{"formula": "amorphous In-Ga-Zn-O (In:Ga:Zn = 3:2:1)", "case": "O atom (bonded to 3 In; 3.22 Å from the defect) at interstitial H (charge -1; as a hydroxyl; nearest metals In at 2.4 Å, Zn at 2.4 Å, In at 2.5 Å, Ga at 2.6 Å and In at 3.1 Å)", "xc": "r2SCAN", "remark": "such values missed their lab check; a learned potential made the glass; metals trap two of the electrons, and in HSE06 such forms are almost never as stable as charge +1", "quadrupole coupling C_Q of ¹⁷O [MHz]": 5.58, "field-gradient asymmetry η": 0.56}
{"formula": "amorphous Ga-Zn-O with Ga:Zn = 5:1", "case": "O atom (bonded to 2 Ga and 2 Zn; 3.95 Å from the defect) at interstitial H (charge -1; as a hydroxyl; nearest metals Ga at 2.3 Å, Zn at 2.4 Å, Ga at 2.6 Å, Ga at 3.1 Å and Zn at 3.2 Å)", "xc": "LAK on r2SCAN geometries", "remark": "such values missed their lab check; a learned potential made the glass; metals trap two of the electrons", "quadrupole coupling C_Q of ¹⁷O [MHz]": -3.22}
{"formula": "amorphous In-Zn-O with In:Zn = 2:1", "case": "O atom (bonded to 2 In and 2 Zn; 2.60 Å from the defect) at two interstitial H from a split H2 (charge 0; as one H on metal and a hydroxyl; the metals nearest to either H are Zn at 1.8 Å, In at 2.0 Å, Zn at 2.5 Å, In at 2.6 Å and In at 2.6 Å)", "xc": "LAK on r2SCAN geometries", "remark": "such values missed their lab check; a learned potential made the glass", "quadrupole coupling C_Q of ¹⁷O [MHz]": -1.89}
{"formula": "amorphous In-Ga-Zn oxide (In:Ga:Zn = 2:3:1)", "case": "O atom (bonded to 1 In, 1 Ga and 1 Zn; 3.61 Å from the defect) at interstitial H (charge -1; as H on metal; nearest metals Ga at 1.6 Å, In at 1.9 Å, Ga at 2.9 Å, In at 3.3 Å and Ga at 3.4 Å)", "xc": "LAK on r2SCAN geometries", "remark": "such values missed their lab check; a learned potential made the glass; usually not the lowest form at this charge; includes a lasting rearrangement of the glass", "quadrupole coupling C_Q of ¹⁷O [MHz]": 5.54}
{"formula": "amorphous In-Ga-O with In:Ga = 1:5", "case": "O atom (bonded to 3 Ga; 2.36 Å from the defect) at an O vacancy holding two H (charge 0; as two H on metals; the missing O was bonded to 3 Ga; nearest metals Ga at 2.0 Å, Ga at 2.1 Å, Ga at 2.5 Å, Ga at 3.4 Å and In at 3.5 Å)", "xc": "HSE06 on r2SCAN geometries", "remark": "such values missed their lab check; a learned potential made the glass", "quadrupole coupling C_Q of ¹⁷O [MHz]": 5.49}
{"formula": "amorphous Ga-Zn-O with Ga:Zn = 1:5", "case": "O atom (bonded to 4 Zn; 3.60 Å from the defect) at an O vacancy holding one H (charge -1; as H on metal; the missing O was bonded to 1 Ga and 2 Zn; nearest metals Ga at 1.5 Å, Zn at 1.5 Å, Zn at 1.9 Å, Zn at 3.1 Å and Zn at 3.2 Å)", "xc": "LAK on r2SCAN geometries", "remark": "such values missed their lab check; a learned potential made the glass; it may ionize in a larger cell; metals trap two of the electrons, and in HSE06 such forms are almost never as stable as charge +1; the sign means little, as η is near 1", "quadrupole coupling C_Q of ¹⁷O [MHz]": 2.46}
{"formula": "amorphous Ga-Zn-O with Ga:Zn = 1:1", "case": "O atom (bonded to 2 Ga and 1 Zn; 2.78 Å from the defect) at interstitial H (charge +1; as a hydroxyl; nearest metals Ga at 2.4 Å, Zn at 2.4 Å, Ga at 2.7 Å, Ga at 2.7 Å and Zn at 2.9 Å)", "xc": "r2SCAN", "remark": "such values missed their lab check; a learned potential made the glass; includes a lasting rearrangement of the glass", "quadrupole coupling C_Q of ¹⁷O [MHz]": 5.87, "field-gradient asymmetry η": 0.43}
{"formula": "amorphous InGaZnO4", "case": "O atom (of a hydroxyl; neighbours Ga at 1.91 Å (which has 4 O), Ga at 2.12 Å (5 O); H at 0.967 Å; 0.97 Å from the defect) at interstitial H (charge -1; as a hydroxyl; nearest metals Ga at 2.6 Å, Ga at 2.7 Å, In at 2.9 Å, Ga at 3.0 Å and Ga at 3.4 Å)", "xc": "LAK on r2SCAN geometries", "remark": "such values missed their lab check; a learned potential made the glass; metals trap two of the electrons, and in HSE06 such forms are almost never as stable as charge +1; includes a lasting rearrangement of the glass", "quadrupole coupling C_Q of ¹⁷O [MHz]": -7.01, "field-gradient asymmetry η": 0.63}
{"formula": "amorphous In-Ga-O with In:Ga = 1:2", "case": "O atom (bonded to 3 Ga at 1.84 to 1.91 Å), defect-free, melt-quenched sample 8", "xc": "r2SCAN with semicore states", "remark": "such values missed their lab check; a learned potential made the glass", "quadrupole coupling C_Q of ¹⁷O [MHz]": 5.85}